DFT results

Task: estimate the N12 result for Cu substituting for Ni in BaNiO3 in P63mc (1 in 6).
Answer: total spin magnetic moment of the cell 1 Bohr magnetons and largest local spin magnetic moment μ_spin 0.328 Bohr magnetons

Q: What does PBEsol give for a neutral missing O atom (site 6 of 7) in K2Cu3Ge5O14 in P-1, #2 (48 atoms/cell)?
A: The total spin magnetic moment of the cell is 3.996 Bohr magnetons and the largest local spin magnetic moment μ_spin is 0.612 Bohr magnetons.

Q: What does vdW-DF-cx give for S-site As in Ga2S2Te in I4_1md, #109 (1 of 12 replaced) (remark: doubtful)?
A: The total spin magnetic moment of the cell is 0.270 Bohr magnetons and the largest local spin magnetic moment μ_spin is 0.091 Bohr magnetons.

Q: What does BLYP give for a neutral missing I atom (2-fold site) in RbMnI3 in P-1, #2 (30 atoms/cell)?
A: The total spin magnetic moment of the cell is 1 Bohr magnetons and the largest local spin magnetic moment μ_spin is 4.597 Bohr magnetons.

Q: What does r²SCAN give for a neutral native Hg interstitial in CdHg6Te7 in R3m, #160 (42 atoms/cell) (remark: doubtful)?
A: The total spin magnetic moment of the cell is 0.222 Bohr magnetons and the largest local spin magnetic moment μ_spin is 0.045 Bohr magnetons.

Q: What does r²SCAN give for a neutral native P interstitial in In2Al3P2As3 in C2, #5 (30 atoms/cell)?
A: The total spin magnetic moment of the cell is 1 Bohr magnetons and the largest local spin magnetic moment μ_spin is 0.297 Bohr magnetons.

Q: What does HSE06 give for Nb-site Sb in NbMoSeTe3 in P3m1, #156 (1 of 4 replaced)?
A: The total spin magnetic moment of the cell is 0.000 Bohr magnetons and the largest local spin magnetic moment μ_spin is 0.000 Bohr magnetons.

Q: What does r²SCAN give for Sb substituting for Te (site 1 of 2) in Li2In2STe3 in C2 (1 in 12)?
A: The total spin magnetic moment of the cell is 1 Bohr magnetons and the largest local spin magnetic moment μ_spin is 0.403 Bohr magnetons.

Task: estimate the LDA (VWN) result for Au substituting for In in InGaZnO4 in R3m (1 in 4) (remark: doubtful: the moment doesn't fit the electron count, so bands are partly filled on this k-mesh).
Answer: total spin magnetic moment of the cell 1.626 Bohr magnetons and largest local spin magnetic moment μ_spin 0.699 Bohr magnetons

Task: estimate the PBEsol+SOC result for a neutral Al vacancy in YSc3Al2N6 in P2/m (24-atom cell) (remark: doubtful: the moment doesn't fit the electron count, so bands are partly filled on this k-mesh).
Answer: total spin magnetic moment of the cell 1.721 Bohr magnetons, largest local spin magnetic moment μ_spin 0.323 Bohr magnetons and maximum magnitude of the site-projected orbital moment 0.001 Bohr magnetons

Q: What does vdW-DF-cx give for a neutral H interstitial in RbNa2H3 in Immm (30-atom cell)?
A: The total spin magnetic moment of the cell is 1 Bohr magnetons and the largest local spin magnetic moment μ_spin is 0.267 Bohr magnetons.

Task: estimate the r²SCAN result for Se substituting for W in triclinic CuWO4 in P-1 (1 in 4) (remark: not the ground state; doubtful: two programs disagree under PBEsol).
Answer: total spin magnetic moment of the cell 4 Bohr magnetons and largest local spin magnetic moment μ_spin 0.706 Bohr magnetons

Q: What does PBEsol give for Cu-site Ni in β-CuCNS in P6_3mc, #186 (1 of 8 replaced) (remark: doubtful: the moment doesn't fit the electron count, so bands are partly filled on this k-mesh)?
A: The total spin magnetic moment of the cell is 0.501 Bohr magnetons and the largest local spin magnetic moment μ_spin is 0.300 Bohr magnetons.

Q: What does sX-LDA give for I substituting for Te (3-fold site) in LaMnOTe2 in C2/m (1 in 12) (remark: not the ground state)?
A: The total spin magnetic moment of the cell is 28.47 Bohr magnetons and the largest local spin magnetic moment μ_spin is 4.664 Bohr magnetons.

Q: What does PBEsol give for Te-site P in Li8N2Te in I4_1md, #109 (1 of 4 replaced) (remark: doubtful: the moment doesn't fit the electron count, so bands are partly filled on this k-mesh)?
A: The total spin magnetic moment of the cell is 0.666 Bohr magnetons and the largest local spin magnetic moment μ_spin is 0.081 Bohr magnetons.

Q: What does TASK give for N substituting for O (next to 2 Mo) in MoO3 in Pnna (1 in 24)?
A: The total spin magnetic moment of the cell is 0.988 Bohr magnetons and the largest local spin magnetic moment μ_spin is 0.639 Bohr magnetons.